[PBEsol] BaMo2N4 [P6322], wavelength: 555, thickness: 200: least plasma energy over polarisations = 1.53 eV, ratio of the second-greatest to the greatest of the three principal plasma energies = 1, reflectance at 555 nm = 17 %, plasmonic quality −ε1/ε2 at 555 nm = 0.00, lightness L* = 53, redness a* = 21
[r2SCAN] 1T-Ta2CS2: least plasma energy over polarisations = 1.03 eV, share of sunlight that a flat surface absorbs = 51 %, plasmonic quality −ε1/ε2 at 633 nm = 0.00, reflectance at 633 nm = 22 %, transmittance of daylight through a film 10 nm thick = 59 %
[PBEsol] Na3Pt4B2 [Amm2], wavelength: 633, thickness: 10: least plasma energy over polarisations = 2.73 eV, width of the clear window above the lowest plasmon = 0.41 eV, reflectance at 633 nm = 28 %, plasmonic quality −ε1/ε2 at 633 nm = 0.00, lightness L* = 61, redness a* = 3
[PBEsol] Mg6PdGa2 [P-62m], wavelength: 300, thickness: 10: least plasma energy over polarisations = 5.03 eV, ratio of the second-greatest to the greatest of the three principal plasma energies = 0.86, reflectance at 300 nm = 76 %, plasmonic quality −ε1/ε2 at 300 nm = 2.12, lightness L* = 91, redness a* = 0.00
[r2SCAN] CaHf2TiN4 [R-3m], wavelength: 633, thickness: 10: least plasma energy over polarisations = 2.63 eV, reflectance at 633 nm = 52 %, plasmonic quality −ε1/ε2 at 633 nm = 0.75, lightness L* = 67, redness a* = 10, yellowness b* = 34
[r2SCAN] MgPd2Sn [Fm-3m]: least plasma energy over polarisations = 7.56 eV, share of sunlight that a flat surface absorbs = 29 %, plasmonic quality −ε1/ε2 at 633 nm = 2.30, reflectance at 633 nm = 74 %, transmittance of daylight through a film 10 nm thick = 74 %, contrast of the reflectance between polarisations at 633 nm = 0 points
[r2SCAN+rVV10] ordered LiHg0.5Zn0.5 [F-43m]: least plasma energy over polarisations = 7.79 eV, share of sunlight that a flat surface absorbs = 16 %, plasmonic quality −ε1/ε2 at 555 nm = 4.22, reflectance at 555 nm = 88 %, transmittance of daylight through a film 10 nm thick = 55 %, contrast of the reflectance between polarisations at 555 nm = 0 points
[PBE] Zr4PdZn [Cmmm], wavelength: 633, thickness: 10: least plasma energy over polarisations = 2.83 eV, reflectance at 633 nm = 59 %, plasmonic quality −ε1/ε2 at 633 nm = 0.05, lightness L* = 83, redness a* = -4, yellowness b* = 3
[PBEsol] LiInGa [Pmma], wavelength: 250, thickness: 10: least plasma energy over polarisations = 3.54 eV, ratio of the second-greatest to the greatest of the three principal plasma energies = 0.65, reflectance at 250 nm = 80 %, plasmonic quality −ε1/ε2 at 250 nm = 2.89, lightness L* = 90, redness a* = -2
[r2SCAN+rVV10] CaIn5N2 [P-3m1], wavelength: 633, thickness: 10: least plasma energy over polarisations = 1.21 eV, ratio of the second-greatest to the greatest of the three principal plasma energies = 1, reflectance at 633 nm = 80 %, plasmonic quality −ε1/ε2 at 633 nm = 1.75, lightness L* = 89, redness a* = -1
[r2SCAN] RbAu [I41/amd]: least plasma energy over polarisations = 1.39 eV, share of sunlight that a flat surface absorbs = 47 %, plasmonic quality −ε1/ε2 at 633 nm = 0.75, reflectance at 633 nm = 58 %, transmittance of daylight through a film 10 nm thick = 84 %, contrast of the reflectance between polarisations at 633 nm = 52 points
[PBE] ThSbTe [Immm], wavelength: 1064, thickness: 10: least plasma energy over polarisations = 0.44 eV, width of the clear window above the lowest plasmon = 0.00 eV, reflectance at 1064 nm = 49 %, plasmonic quality −ε1/ε2 at 1064 nm = 0.00, lightness L* = 73, redness a* = -3
[r2SCAN] Cs2RbCl2 [R-3m]: least plasma energy over polarisations = 0.04 eV, share of sunlight that a flat surface absorbs = 79 %, plasmonic quality −ε1/ε2 at 633 nm = 0.00, reflectance at 633 nm = 1 %, contrast of the reflectance between polarisations at 633 nm = 0 points, ratio of the second-greatest to the greatest of the three principal plasma energies = 1
[r2SCAN] LuYRh2 [Fm-3m], wavelength: 633, thickness: 10: least plasma energy over polarisations = 4.88 eV, ratio of the second-greatest to the greatest of the three principal plasma energies = 1, reflectance at 633 nm = 57 %, plasmonic quality −ε1/ε2 at 633 nm = 0.60, lightness L* = 75, redness a* = 0.00
[r2SCAN] Ac2CdH2 [I4/mmm], wavelength: 633, thickness: 10: least plasma energy over polarisations = 2.41 eV, reflectance at 633 nm = 52 %, plasmonic quality −ε1/ε2 at 633 nm = 0.00, lightness L* = 78, redness a* = -1, yellowness b* = 3
[PBEsol] ScHfN2 [I41/amd], wavelength: 633, thickness: 10: least plasma energy over polarisations = 6.49 eV, ratio of the second-greatest to the greatest of the three principal plasma energies = 1, width of the clear window above the lowest plasmon = 0.20 eV, reflectance at 633 nm = 87 %, plasmonic quality −ε1/ε2 at 633 nm = 5.55, lightness L* = 77